Computed values

crystal & system & theory & shortest bond length Ti-N [Å] & longest bond length Ti-N [Å] & bond length Ti-Cl (to the adsorbate) [Å] \\
\hline
bare TiN(100) & surface Ti atom (bonded to 5 N, and to Cl of the adsorbate; 0.1 Å below the adsorbate-free surface's top heavy atom; one of 2 alike) beside intact adsorbed SiCl2, coverage 0.86 per nm² & r2SCAN+rVV10 & 2.03 & 2.23 & 2.78 \\